Computed values

r2SCAN run on wurtzite gallium phosphide (space group P6₃mc, hexagonal), uniaxial strain ε = -0.8% along [112̄0] finished: ΔE vs. the undeformed cell = 0.666 meV per atom, stress along the uniaxial loading direction (positive for tension) = -1.241 GPa
MEAM (force field) run on Co4Mn3Fe (space group Im-3m) finished: volume per atom = 11 Å³ per atom
Stillinger-Weber (force field) run on CdHgZn2S4 (space group R3m) finished: second-order elastic constant C44 = 26.03 GPa, Hill-averaged Poisson ratio = 0.326, longitudinal sound velocity v_l (polycrystalline) = 4.842 km s⁻¹, polycrystalline shear wave velocity = 2.462 km s⁻¹, Debye temperature (elastic) = 292.1 K
SOGGA11 run on AlInLi₂Se₄ (space group I4̄, tetragonal) finished: reciprocal of the direction-averaged inverse hole effective mass = 0.762 m0
PET-OMat-S+D3(BJ) (machine-learned potential) run on LaYO3 (space group R-3) finished: Tr(κ_L)/3 at room temperature = 6.409 W/m-K, in-plane (⊥ c) lattice thermal conductivity at room temperature = 6.565 W/m-K, κ_L,c(300 K) = 6.097 W/m-K, isotropic average of the lattice thermal conductivity tensor at room temperature in the absence of isotopic disorder = 6.410 W/m-K
PBEsol run on P₄Si₃ (space group Fd3̄m, cubic) finished: volume per atom = 17 Å³ per atom
r2SCAN run on PdSi₂ (space group I4/mcm, tetragonal) finished: volume per atom = 15 Å³ per atom
HSE12s run on Pt₂RuZn (space group P4/mmm, tetragonal) (remark: without LO-TO splitting) finished: highest optical phonon frequency at Γ = 220 cm⁻¹
PET-MAD-S 1.6 (machine-learned potential) run on calcite-type GaBO3 (space group R-3c), -1.6% uniaxial strain along [0001] finished: Tr(κ_L)/3 at room temperature = 17.74 W/m-K, in-plane (⊥ c) lattice thermal conductivity at room temperature = 16.87 W/m-K, κ_L,c(300 K) = 19.49 W/m-K, isotropic average of the lattice thermal conductivity tensor at room temperature in the absence of isotopic disorder = 18.10 W/m-K
r2SCAN run on IrO₆RhSr (space group P312, trigonal) (remark: without LO-TO splitting) finished: highest optical phonon frequency at Γ = 690 cm⁻¹
WC run on CsSSe₂V (space group P1̄, triclinic) finished: electronic density of states near the Fermi level (within about 0.4 eV) = 0.340 states/eV per atom, spin polarisation near the Fermi level = 4.51 %, largest single-site spin moment (m_max) = 0.783 μ_B
mBEEF run on Ti6PdIn (space group Pm-3) (remark: doubtful: the average over energy may be far from the value at the Fermi level itself, and can even change the other way) finished: electronic density of states near the Fermi level (within about 0.2 eV) = 1.143 states/eV per atom
HSE06+BSE run on CsI₄Li₂Rb (space group Imm2, orthorhombic) finished: 589 nm refractive index with excitonic contributions included = 1.977
r2SCAN run on ordered Hg₀.₇₅Cd₀.₂₅Te (space group P4̄3m, cubic) (remark: without LO-TO splitting) finished: highest optical phonon frequency at Γ = 140 cm⁻¹
PBEsol on HSE06 bands with spin–orbit coupling run on CsNa2P (space group R3m) finished: isotropic average of the electron mobility at room temperature = 284.9 cm²/(V s), electron mobility perpendicular to the c axis at room temperature = 297.1 cm²/(V s), electron mobility along the c axis at room temperature = 260.5 cm²/(V s)
HSE06 run on O₅SrWZn (space group C2/c, monoclinic) finished: lowest optical-branch frequency at the BZ center (negative for an imaginary mode) = -161.6 cm⁻¹
HSE06 run on SrZrPt2 (space group P4/mmm) finished: calculated bandgap = 0.0 eV
HSE06 run on CoCuNi (space group P3m1, trigonal) finished: formation enthalpy = 0.0 eV atom⁻¹
r2SCAN run on ordered Mo₃Sn₀.₅Ge₀.₅ (space group Pm3̄, cubic) finished: formation enthalpy = 0.0 eV atom⁻¹
sX-LDA run on Mg₃S₃SeZn (space group R3m, rhombohedral) finished: calculated direct gap E_g,dir = 2.858 eV
r2SCAN run on S₄Sc₃ (space group I4/mmm, tetragonal) finished: ρ_ph(300 K) in the ab plane = 24.23 uOhm cm, phonon-induced electrical resistivity in the c direction at room temperature = 30.77 uOhm cm, EPC constant λ = 0.258, electron mean free path at room temperature = 9.195 nm
r2SCAN run on cadmium hafnate (space group R3̄, rhombohedral) finished: static dielectric constant κ = 15
r2SCAN run on Ga3Al2AsSb4 (space group R3m) finished: calculated bandgap = 0.0 eV
r2SCAN run on CGe₃Pb₄ (space group P4̄m2, tetragonal), +1.5% (001) biaxial strain finished: electronic density of states near the Fermi level (within about 0.2 eV) = 0.238 states/eV per atom, ΔE vs. the undeformed cell = 2.621 meV per atom, avg. in-plane stress (+ = tension) = 0.949 GPa